Calculated properties

crystal & space group & case & method & result \\
\hline
Mo$_{3}$CrV$_{8}$ & C2/m & - & HSE & density of states N(E) averaged over approximately E$_{F}$ ± 0.4 eV 0.863 states/eV per atom \\
C$_{2}$H$_{6}$Cl$_{5}$SeTa & Cmc2$_{1}$ & P = 2 GPa & SevenNet-0+D3(BJ) (machine-learned potential) & volume 15 Å^3/atom \\